DFT results

## NbZn4 [R-3m], on the lattice of NbAu4
r2SCAN meta-GGA results
mean distance to the nearest neighbour: 2.897 Å
mean distance from the Zn site to its 12 nearest neighbours: 2.914 Å

## Ti5Ga [Cmmm, no. 65], cell parameters taken from Ti5Sn
r2SCAN meta-GGA results
mean distance to the nearest neighbour: 2.847 Å
mean distance from the Ga site to its 12 nearest neighbours: 2.933 Å